compound; space group; theory; m_e* [m_0]
BaBeSnO4; Cm, monoclinic; r2SCAN+D3(BJ)-ATM; 0.47
CaInCl3; Cmcm, orthorhombic; DFT (LDA); 0.48